Computed values

Crystal; Symmetry; System; Method; Result; experiment
USbS; P4/nmm; -; PBEsol; "lattice constant a 3.997 Å; lattice constant c 8.225 Å; density 9.903 g/cm³; mean distance to the nearest neighbour 2.731 Å; shortest distance between two atoms 2.684 Å"; a = 3.937, c = 8.53 Å (ZrSiS type)
AuGeZr4; P4/mcc; Si_Ge, 1 in 4; r2SCAN; "lattice constant a 6.704 Å; lattice constant c 5.491 Å; mean distance from the doped site to its 10 nearest neighbours 2.811 Å; change in volume per atom -0.435 %"; -
Zn2SeTe; Pmm2; As substituting for Te (site 2 of 2), 8.33% As; r2SCAN; "lattice constant a 4.129 Å; lattice constant b 12.50 Å; lattice constant c 5.868 Å; mean distance from the doped site to its 4 nearest neighbours 2.398 Å; change in volume per atom -1.214 %"; -
Al4AsGa2Sb5; C2; Te_Sb (site 2 of 5), 1 in 15; r2SCAN; "lattice constant a 6.121 Å; lattice constant b 18.16 Å; lattice constant c 6.122 Å; mean distance from the doped site to its 4 nearest neighbours 2.759 Å; change in volume per atom 0.769 %"; -